Calculated properties

crystal	space group	functional	result
Zr3N2	R-3c	r2SCAN	shear modulus 122 GPa; Young's modulus 306 GPa; Poisson ratio 0.25; density 6.93 g/cm³; hydrostatic bulk modulus 206 GPa; universal anisotropy index 0.01
Rh₃ZrY₂	P3̄m1	r2SCAN	nearest neighbours (Y–Rh) 2.82 Å; nearest neighbours (Zr–Rh) 2.86 Å
BiNiY	P6₃mc	r2SCAN	field gradient Vzz (Y) 1.59 ×10²¹ V/m²; field gradient's asymmetry (Y) 0.00; field gradient Vzz (Ni) -1.11 ×10²¹ V/m²; field gradient's asymmetry (Ni) 0.00; quadrupole coupling size (Ni) 4.34 MHz; highest NQR line (Ni) 2.17 MHz
Co₄Nb₂P₃	P6̄2m	r2SCAN	net moment 0.28 μB/atom
HgCa₂AsP	Cmc2₁	HSE06	computed band gap 1.12 eV
Pa₃ScNa₄Te₈	R3̄m	r²SCAN+rVV10	mean Bader charge (Na) 0.85 e; mean Bader charge (Sc) 1.67 e; mean Bader charge (Pa) 1.71 e; mean Bader charge (Te) -1.28 e
Ni₃ScGe₂	P6₃/mmc	r2SCAN	mean Bader basin volume (Sc) 11.2 Å³; mean Bader basin volume (Ni) 12.7 Å³; mean Bader basin volume (Ge) 16.9 Å³
CaAs2	P21/m	HSE06	computed band gap 0.00 eV
Cs2Na2ZrTe4	C222	r²SCAN+rVV10 shifted to the HSE06 gap	refractive index at long wavelengths 2.16; electronic permittivity 4.67; refractive index at 589 nm 2.37; birefringence at long wavelengths 0.077; birefringence at 589 nm 0.119; onset of direct absorption at 1 per μm 2.74 eV
PdCs₄P₂Se₈	P2₁/c	r²SCAN+rVV10	electron density of states mass 5.9 m_e; effective density of conduction states at 300 K 3.6e+20 per cm³; distance to the next conduction band 0.00 eV; hole mass 2.3 m_e; hole density of states mass 3.1 m_e; effective density of valence states at 300 K 1.4e+20 per cm³
SrCu2BSe4	I-42m	r2SCAN	interband ε2 (3 eV) 3.1; interband ε2 (5 eV) 5.9
ScCsP₂Se₄S₃	C2	r²SCAN+rVV10	nearest neighbours (P–S) 2.02 Å; nearest neighbours (P–Se) 2.18 Å; nearest neighbours (Sc–S) 2.60 Å; nearest neighbours (Cs–S) 3.58 Å
AgMnBaAs₂	I4̄m2	r2SCAN	unscreened plasma energy of free electrons 2.96 eV; least unscreened plasma energy over polarisations 2.46 eV; lowest plasmon 12.55 eV; sunlight absorbed by an opaque piece 64 %; daylight through a 10 nm film 49 %; width of hyperbolic range 0.00 eV
CaHf2Ir3	P4/mmm	r2SCAN	hydrostatic bulk modulus 143 GPa
IrMgF₆	P312	HSE06	sizes of the largest moments within atomic spheres (Ir) 0.55 μB
Rb3CuGe4	Pmmn	HSE06	computed band gap 1.41 eV
Na2MnCrF7	P3121	r²SCAN+U	hole mass (in the ab plane) 32 m_e
NpSc₂Cs₃Te₆	C2/m	r²SCAN+rVV10	electrons per atom (filled shells, Cs 5p) 6.0; band centre from the valence band top (filled shells, Cs 5p) -9.35 eV; electrons per atom (filled shells, Sc 3d) 1.6; band centre from the valence band top (filled shells, Sc 3d) -2.20 eV; electrons per atom (filled shells, Np 6d) 2.0; electrons per atom (filled shells, Np 5f) 4.2
Mn₅O₈	R3̄m	r²SCAN+U	hole mass (in the ab plane) 1.1 m_e; hole mass (along c) 3.5 m_e
PuLiS₂	R3̄m	r2SCAN	volume 21.6 Å³/atom
La2Ni4Ge3As	P4mm	r2SCAN	mean Bader basin volume (La) 20.9 Å³; mean Bader basin volume (Ni) 13.9 Å³; mean Bader basin volume (Ge) 18.5 Å³; mean Bader basin volume (As) 20.2 Å³
ZnSbF₆	R3̄	r2SCAN	states at the Fermi level per eV per atom of its element (Zn 3d) 0.029; states at the Fermi level per eV per atom of its element (Sb 5s) 1.13; states at the Fermi level per eV per atom of its element (Sb 5p) 0.010; states at the Fermi level per eV per atom of its element (F 2p) 0.18
C₃₀H₂₀Cd₃N₁₄S₁₂	P1̄	r²SCAN+rVV10	mean Bader basin volume (Cd) 16.1 Å³; mean Bader basin volume (C) 10.5 Å³; mean Bader basin volume (N) 18.3 Å³; mean Bader basin volume (H) 5.0 Å³; mean Bader basin volume (S) 28.4 Å³
NiScLaP₂	P6₃mc	r2SCAN	quadrupole coupling size (Sc) 3.70 MHz; highest NQR line (Sc) 0.793 MHz; field gradient Vzz (Ni) 0.89 ×10²¹ V/m²; field gradient's asymmetry (Ni) 0.00; quadrupole coupling size (Ni) 3.50 MHz; highest NQR line (Ni) 1.75 MHz